{"compound": "reaction Ru(C2H5)Cp(CO)2* → Ru(cyclo[CCHCHCHCH])(C2H5)(CO)2* + H* on Ru(0001) precovered with 3.1 C2H5 per nm²", "system": "periodic surface cell of 1.59 square nanometres", "method": "harmonic transition-state theory on r²SCAN+rVV10//rev-vdW-DF2", "remark": "the same calculation in rev-vdW-DF2 missed its lab check on clean surfaces' barriers; any barrier to entering the layer is left out; may be too fast, as any rise to the separated fragments isn't counted", "decadic logarithm of the reactive sticking coefficient at 300 °C in the absence of blocking by the layer": 0.0}
{"compound": "cubic Ni₃Al (trinickel aluminide)", "space_group": "Pm3̄m", "system": "random distribution of aluminum vacancies, defect concentration 12% on the Al sublattice, 2.9 per 100 sites overall, FM starting configuration, frozen lattice, orientationally averaged", "method": "r²SCAN + Kubo-Greenwood on PBEsol geometries", "remark": "the extrapolation to zero broadening is over 20% unsure; spin-orbit coupling, which is left out, would probably raise it; any ferromagnetism of this host is weak, and may not be real; this functional tends to overestimate metals' moments", "ρ0↑ (↑ = spin parallel to the starting moments) [μΩ·cm]": 40, "spin-resolved residual resistivity for spin opposite to the starting magnetization [μΩ·cm]": 51}
{"compound": "silicon-I", "system": "indium–iron complex (In_Si–Feᵢ), minimum-energy configuration at every charge state", "method": "DFT-r2SCAN", "lowest principal value of the defect elastic dipole, q = +1, Fermi energy at the valence-band maximum (expansion positive) [eV]": 6.5, "elastic dipole tensor, middle principal component, q = +1, EF at VBM, positive if the defect expands the lattice [eV]": 10.6, "largest principal elastic dipole component, q = +1, Fermi level referenced to and set at the VBM (positive sign for lattice dilation) [eV]": 11.9}
{"compound": "diamond-cubic germanium", "system": "bismuth–nitrogen complex (Bi_Ge–N_Ge), expt. lattice, Q = 0", "method": "DFT-r2SCAN", "Ge Bader charge (mean of 3 atoms, 2.5 Å from defect centre) [e]": 0.48, "Ge Bader charge (mean of 3 atoms, 3.6 Å from defect centre) [e]": -0.05, "Ge Bader charge (mean of 6 atoms, 3.9 Å from defect centre) [e]": -0.01, "Ge Bader charge (mean of 3 atoms, 4.6 Å from defect centre) [e]": -0.01}